Simulation summary

| crystal | case | theory | remark | minimum O-Zr distance between adsorbate O and surface Zr [Å] | largest N-O bond length change upon adsorption [Å] | largest change in N-N bond length on adsorption [Å] |
|---|---|---|---|---|---|---|
| N2O on F-terminated monoclinic ZrO2(-111), 18.0 F per nm² | molecularly adsorbed at 0.75 per nm² | r²SCAN+rVV10 | the surface is metastable, as it has a lower form | 2.71 | 0.012 | -0.007 |